{"compound": "orthorhombic YWO4", "space_group": "Cmmm", "method": "r2SCAN+U", "volume [Å3/atom]": 13}
{"compound": "monoclinic CaSeO3 (calcium selenite)", "space_group": "P21/m", "method": "r2SCAN+U", "volume [Å3/atom]": 14}
{"compound": "Hf2Nb3S2", "space_group": "I4/mmm", "method": "DFT (r2SCAN)", "mass per unit volume [g/cc]": 9.10, "energy above the lowest-energy combination of other phases [meV/atom]": 65, "cohesive energy (E_coh) [eV per atom]": 6.32, "density of states at the Fermi level [per eV per atom]": 0.66}
{"compound": "monoclinic CoB2O4 (cobalt metaborate)", "space_group": "C2/c", "method": "r2SCAN+U", "G [GPa]": 104, "Young modulus [GPa]": 265}
{"compound": "cubic Cs3Fe3Ru4O16", "space_group": "P-43m", "method": "r2SCAN+U", "net magnetization [μ_B/atom]": 0.1}
{"compound": "hexagonal Sc2Hf2Fe5Co3", "space_group": "P-6m2", "method": "DFT (r2SCAN)", "maximum local moment m_max [Bohr magnetons]": 2.67, "saturation magnetisation μ_0M_s [T]": 0.88, "abs((N_↑ − N_↓)/(N_↑ + N_↓)) at E_F [%]": 50, "energy gain of the FM state over the most stable alternative spin configuration [meV per magnetic atom]": 89}
{"compound": "SrScZrN3", "space_group": "C2/c", "method": "DFT (r2SCAN)", "net magnetization [μ_B/atom]": 0.0}
{"compound": "trigonal Cu3Ge2Sb5", "space_group": "P3", "method": "r2SCAN+rVV10", "mass per unit volume [g/cc]": 6.58, "energy above the lowest-energy combination of other phases [meV/atom]": 144, "cohesive energy (E_coh) [eV per atom]": 3.31, "density of states at the Fermi level [per eV per atom]": 0.37}
{"compound": "orthorhombic MgAl2SiN4", "space_group": "Pmn21", "method": "hybrid DFT (HSE06)", "calculated electronic band gap [eV]": 5.7}
{"compound": "rhombohedral Ti2FeRh2Sn2", "space_group": "R3m", "method": "DFT (r2SCAN)", "volume [Å3/atom]": 17}
{"compound": "Nb3C2N", "space_group": "P63/mmc", "method": "DFT (r2SCAN)", "volume [Å3/atom]": 11}
{"compound": "ReFeNi2", "space_group": "Pmma", "method": "DFT (r2SCAN)", "ΔE_f [eV per atom]": 0.0}
{"compound": "monoclinic Mg3GaN3", "space_group": "P2/m", "method": "hybrid DFT (HSE06)", "calculated electronic band gap [eV]": 2.7}
{"compound": "monoclinic Hf2Mn2CoGa", "space_group": "C2/m", "method": "DFT (r2SCAN)", "spin-spiral stabilization energy relative to the most stable collinear configuration [meV per magnetic atom]": 0.0, "twist rate of the spin spiral [° per nm]": 0, "deviation from collinearity of the nearest mutually rotated spins in the spin spiral [deg]": 0.00, "fraction of the spin-twist energy cost canceled by competing exchange interactions [%]": 35}
{"compound": "cubic Mg3PN", "space_group": "Pm-3m", "method": "DFT (r2SCAN)", "bulk modulus [GPa]": 100}
{"compound": "hexagonal Fe3ScIr2O9", "space_group": "P63/mcm", "method": "DFT (r2SCAN)", "bulk modulus [GPa]": 208}